First-principles data

Task: estimate the DFT-PBE result for ScVC2 (R-3m, No. 166).
Answer: average DOS within approximately ±0.4 eV of the Fermi level 0.258 states/eV per atom

Task: estimate the DFT-PBEsol result for a neutral Hg interstitial in Mg2Hg (Pnma) (24-atom cell).
Answer: average DOS within approximately ±0.4 eV of the Fermi level 0.331 states/eV per atom

Task: estimate the GFN1-xTB (tight binding) result for the point defect Sb(Ge) (site 1 of 5) in ordered Ge2.5Si1.5C (Cm, No. 8) (20% Sb).
Answer: average DOS within approximately ±0.4 eV of the Fermi level 0.210 states/eV per atom

Q: What does DFT-PBEsol give for TiWCu4 (F-43m, No. 216)?
A: The average DOS within approximately ±0.4 eV of the Fermi level is 1.183 states/eV per atom, the spin polarization around the Fermi energy is -7.88 % and the maximum spin magnetic moment on a single atom is 0.469 Bohr magnetons.

Q: What does DFT-PBE give for Ti4InAlC2 (P-6m2)?
A: The average DOS within approximately ±0.4 eV of the Fermi level is 0.372 states/eV per atom.

Task: estimate the DFT-PBE result for MgScB4 (Pmmm, No. 47).
Answer: average DOS within approximately ±0.4 eV of the Fermi level 0.198 states/eV per atom

Task: estimate the rSCAN result for SrSi2 (I41/amd, No. 141).
Answer: average DOS within approximately ±0.4 eV of the Fermi level 0.265 states/eV per atom

Task: estimate the DFT-PBEsol result for the point defect Pt(Pd) in PdAu2In3 (Cmmm, No. 65) (1 in 6).
Answer: average DOS within approximately ±0.4 eV of the Fermi level 0.370 states/eV per atom

Task: estimate the PW91 result for MgSnAs2 (R3m) (remark: doubtful).
Answer: average DOS within approximately ±0.4 eV of the Fermi level 0.112 states/eV per atom

Task: estimate the PW91 result for Ag3Cu3In2 (Pmm2, No. 25).
Answer: average DOS within approximately ±0.4 eV of the Fermi level 0.302 states/eV per atom

Q: What does PBE+rVV10L+U give for the point defect O(N) (next to 3 Hf and 3 Ti) in HfZrTiN3 (P3m1, No. 156) (1 in 12)?
A: The average DOS within approximately ±0.4 eV of the Fermi level is 0.357 states/eV per atom.

Q: What does rSCAN give for the point defect As(Se) (next to 1 Mo and 2 Nb) in NbMoSe4 (Pmma, No. 51) (1 in 16) (remark: doubtful: the cells may differ in a second way, such as a distortion that only some of them made, so their differences needn't come from the stated change)?
A: The average DOS within approximately ±0.4 eV of the Fermi level is 0.471 states/eV per atom.